Computed values

C4H8N2O2Se in P-1, #2, -0.5% biaxial strain in the (010) plane / r²SCAN+D3(BJ)-ATM / theoretical bandgap: 2.61 eV
Mg2Se4SnZn in Pmm2, #25 / WC / volume: 22.0 Å3/atom
AgCl6FrKSc in F-43m, #216 / HSE / cell length a: 10.50 Å / density ρ: 3.599 g/cm^3 / average nearest-neighbor distance: 2.764 Å
Ga2MgSe4 in P-42m, #111, on the lattice of MgIn2Se4 / MS-B86bl (remark: doubtful) / hole conductivity effective mass (directional harmonic mean): 0.637 mₑ
Al6Co3PtRu2 in P4/mmm, #123 / HISS / net magnetic moment μ: 0.33 μB/atom
Co2IrNb in Amm2, #38, -1% uniaxial strain along [010] / r²SCAN / longest Co–neighbour distance in the first coordination sphere: 2.782 Å / average transverse strain: 0.263 %
CsF6LiZr in P312, #149, -1.5% biaxial strain in the (0001) plane / PET-MAD-S 1.6 (machine-learned potential) / volume: 18.2 Å3/atom
CoHf2In in P4/mmm, #123, spins alternating (110) planes / HISS (remark: doubtful: it includes the strain energy of another functional's geometry) / relative energy (reference: run with ferromagnetic initial moments): 155.8 meV per Co atom
Ga4SSe3 in P63mc, #186 / SOGGA11-X / theoretical direct gap E_g,dir: 3.609 eV
Al2Cr5Ti in P-4m2, #115 / OFR2 / theoretical bandgap: 0.00 eV
C3La2W2 in C2/m, #12 / DFT-LDA / near-Fermi-level density of states (DOS, window half-width ≈ 0.2 eV): 0.371 states/eV per atom
CoGeMn in P63/mmc, #194, -2.25% uniaxial strain along [11-20] / DFT-LDA / net magnetic moment μ: 1.02 μB/atom; vs measured: unstrained CoGeMn (Ni2In type, P63/mmc): saturation moment per atom = 0.92 μB (approximate)
F6InMnV in P312, #149 / mBEEF / highest spin magnetic moment among all atomic sites: 4.609 Bohr magnetons
AuF6Rb in R-3, #148, -0.5% biaxial strain in the (0001) plane / DD-RSH-CAM / theoretical bandgap: 8.55 eV
C4H14Cl2CoN2O6 in P21/c / HISS / net magnetic moment μ: 0.10 μB/atom
AuV in P4/mmm, #123, +3% uniaxial strain along [001] / OFR2 / volume: 15.0 Å3/atom
BaBiCuTe3 in Cmcm, #63 / r²SCAN / strong-absorption edge at α = 10 × 10⁴ cm⁻¹: 1.647 eV / reflectance R at λ = 589 nm: 43.53 % / real part of the complex refractive index at 589 nm: 4.591 / extinction coefficient κ (λ = 589 nm): 1.123 / real part of the complex refractive index at 193 nm: 1.178 / extinction coefficient κ (λ = 193 nm): 1.837
Pb5CdSe6 in P-3m1, at 2 GPa / HSE / theoretical direct gap E_g,dir: 0.751 eV
ZnMoN2 in P63mc / r²SCAN / median energy of optical transitions: 4.318 eV
CH7P7O4 in Pc, #7 / rVV10 / cell length a: 3.824 Å / lattice constant b: 8.646 Å / length of lattice vector c: 17.05 Å / density ρ: 1.785 g/cm^3 / average nearest-neighbor distance: 1.503 Å / β (conventional cell): 98.22 deg
BePb3S4 in P4/mmm, #123 / optB88-vdW / average electron effective mass: 0.45 mₑ
MnP-type NiSi in Pnma / r²SCAN / longest Ni–neighbour distance in the first coordination sphere: 2.695 Å
C12H30I4N2 in C2/m, #12, at 6 GPa / r²SCAN / frequency of the lowest Γ-point optical mode (negative values denote imaginary frequencies): -42.49 cm^-1 / average ε_∞: 4.020 / orientationally averaged refractive index in the long-wavelength limit: 2.005
CoPt7 in Fm-3m, #225, +1% biaxial strain in the (001) plane / GGA-PBEsol / theoretical bandgap: 0.00 eV
H4MnO2Cl2 in C2/m, +1.5% uniaxial strain along [001] / r²SCAN (remark: not the ground state; doubtful) / hole conductivity effective mass (directional harmonic mean): 1.983 mₑ
PbS8SrW2 in I-4, #82 / GW (G₀W₀@r²SCAN) / theoretical bandgap: 2.12 eV
MnS6V2 in C2/m, #12 / HSE06+D3(BJ) (remark: doubtful) / highest spin magnetic moment among all atomic sites: 2.765 Bohr magnetons
OPU in P4/nmm, #129 / HSE (remark: doubtful) / near-Fermi-level density of states (DOS, window half-width ≈ 0.2 eV): 0.209 states/eV per atom / near-E_F spin polarization: 25.86 %
CoLaSb in I41md, #109, on the lattice of LaCoAs / SevenNet-l3i5 (machine-learned potential) / C11: 168.6 GPa / C12: 136.3 GPa / C13: 178.3 GPa / C33: 229.7 GPa / C44: -14.87 GPa
Ge4Rh in P3121, #152 / GGA-PBEsol / G_VRH: 49.01 GPa / VRH-averaged elastic modulus E: 128.3 GPa / C11: 166.6 GPa / C12: 83.88 GPa / C13: 77.27 GPa / C33: 202.0 GPa
LiPdPt4Sb in P4/mmm, #123 / SCAN (remark: doubtful: it includes the strain energy of another functional's geometry) / formation energy from the elements: -0.43 eV/atom
α-NiS in P63/mmc, #194 / DFT-LDA (remark: doubtful) / mean Fermi speed: 3.605 10⁵ m/s